Simulation summary

Within PBEsol, kesterite copper zinc tin sulfide ((001) plane strained biaxially by +0.8%) is found to have a lattice parameter along the a axis of 5.426 angstrom, a length of lattice vector c of 10.66 angstrom, a density of 4.652 g cm⁻³, an average nearest-neighbor distance of 2.311 angstrom, a shortest Cu–neighbor distance in the first coordination shell of 2.285 angstrom and a longest center-to-vertex distance in the Cu coordination polyhedron of 2.287 angstrom. As measured, unstrained Cu2ZnSnS4 (tetragonal, I-4) has a = 5.435 Å and a density of 4.49 g/cm³.